DFT results

TM predicts that TiCuZn in P63/mmc has a density of electronic states g(E) within roughly 0.2 eV on either side of the Fermi level of 0.643 states/eV per atom. r²SCAN gives SnGe3 in P3m1 (-3% uniaxial strain along [11-20]) a density of electronic states g(E) within roughly 0.2 eV on either side of the Fermi level of 0.059 states/eV per atom, a strain energy E_s of 8.387 meV per atom and a uniaxial stress (tension positive) of -3.365 GPa.